Computed values

| compound | space group | case | functional | volume [Å³ per atom] |
|---|---|---|---|---|
| rhombohedral As$_{2}$SeTe$_{2}$ | R3m, no. 160 | - | PET-OMAD-S+D3(BJ) (machine-learned potential) | 23.9 |
| W3Hf5Si6Ge2 | Pmm2 | -2.4% uniaxial strain along [010] | PET-OMAD-S (machine-learned potential) | 16.5 |
| trigonal Al$_{3}$P$_{2}$As | P3m1, no. 156 | - | PBEsol | 21.3 |
| tetragonal Hg$_{2}$PbP$_{2}$ | P$\bar{4}$m2, no. 115 | at p = 6 GPa | PET-MAD-S 1.6 (machine-learned potential) | 21.9 |
| orthorhombic ordered RuGe$_{0.5}$Si$_{0.5}$ | Pmc2$_{1}$, no. 26 | - | PBEsol | 13.9 |
| trigonal ordered ZnS$_{0.5}$Se$_{0.5}$ | P3m1, no. 156 | - | PET-OMat-S (machine-learned potential) | 21.9 |
| hexagonal Nb$_{2}$MoCo$_{9}$ | P6$_{3}$mc, no. 186 | - | PBE | 12.3 |
| triclinic PbGe$_{2}$Te$_{2}$Se | P1, no. 1 | - | PBEsol | 27.5 |